| formula | symmetry | case | functional | remark | result |
|---|---|---|---|---|---|
| rock salt CdO | - | Lu substituting for Cd (Lu_Cd), x_Lu = 25% | rMS-RPBEl | - | DOS near EF (about ±0.4 eV) 0.102 states/eV per atom |
| ZrTa5Ru6 | P2/m | (001) surface, 20.4 Å film | DFT (r2SCAN) | - | γ_surf 2.32 J m-2 |
| CoNiCu2 | R3m | - | SOGGA | - | magnetic moment 0.55 μB/atom |
| InSbSe₃ | Cmc2₁ | - | DFT (LDA) | doubtful: the gap is so narrow that the bands may be inverted | CBM effective mass 0.23 m_0 |
| CaMgY₂ | - | thin film exposing the (110) face, ca. 8 Å thick, in the ordered crystal's own setting, outermost Ca sites occupied by Sr | DFT-PBEsol | - | DOS near EF (about ±0.2 eV) 1.608 states/eV per atom |
| Zr₃Nb₅C₄N₄ | P1 | - | DFT (r2SCAN) | - | DOS near EF (about ±0.4 eV) 0.304 states/eV per atom |
| PtCoO2 | R-3m | - | OFR2 | - | DOS near EF (about ±0.4 eV) 0.226 states/eV per atom |
| (100) KAu₃Sn₃ surface | Pmmn | 11.6 Å thin film | DFT-PBEsol | - | electron work function 3.90 eV |
| FeCo₃Ni₃ | P6₃/m | - | DFT (r2SCAN) | - | magnetic moment 1.45 μB/atom |
| (110) Mg₃Sc₄Cu surface | P4/mmm | 6.9 Å thin film | DFT (r2SCAN) | - | average nearest-neighbor distance 2.929 angstrom; distance between the top and bottom atomic planes of the slab 4.571 angstrom; shortest nearest-neighbor distance 2.625 angstrom |
| Ca₂Nb₂O₇ | Fd3̄m | Na substituting for Ca (Na_Ca), on 1 of 8 sublattice sites | DFT (r2SCAN) | - | lattice constant a 10.44 angstrom; relative variation of the volume per atom 0.047 % |
| IrB | Pnma | (010) surface, 7.6 Å film | DFT-PBEsol | - | electron work function 5.09 eV |